Within RPBE, B hopping along the coincidence-site interface of Cu(111) with Si-terminated cubic 3C-SiC(111) (13:9 coincidence cell, rotation angle 13.9°, SiC strained by -1.4% and -1.4%) (remark: the same calculation in r2SCAN missed its lab check; an idealized interface) is found to have an excess energy of B on a substitutional site over the most favorable B configuration there of 0.66 eV and an energy penalty for interstitial occupancy by B relative to its most stable state there of 0.00 eV.
B diffusion along the coincidence interface of Rh(111) with two sheets of graphene (lattice-matched at 13:16 surface cells with a 13.9° twist, mismatch strain of -1.6% and -1.6% taken up by graphene) was studied in RPBE+D4 (remark: the same calculation in r2SCAN missed its lab check; an idealized interface; its electronic state is unsure; its dispersion energy is unsure), where its excess energy of B on a substitutional site over the most favorable B configuration there equals 1.50 eV and its energy penalty for interstitial occupancy by B relative to its most stable state there equals 0.00 eV.
Within RPBE, diffusion of B along the coincidence interface between Ir(111) and Ti-terminated TiN(111) (16:13 coincidence cell, rotation angle 13.9°, TiN strained by 0.8% and 0.8%) (remark: the same calculation in r2SCAN missed its lab check; an idealized interface) is found to have an excess energy of B on a substitutional site over the most favorable B configuration there of 0.89 eV and an energy penalty for interstitial occupancy by B relative to its most stable state there of 0.00 eV.
diffusion of B along the coincidence interface between Cu(111) and N-terminated TiN(111) (4:3 coincidence cell, rotation angle 30°, TiN strained by -2.4% and -2.4%) was studied in PBEsol (remark: the same calculation in r2SCAN missed its lab check; an idealized interface), where its excess energy of B on a substitutional site over the most favorable B configuration there equals 0.17 eV and its energy penalty for interstitial occupancy by B relative to its most stable state there equals 0.00 eV.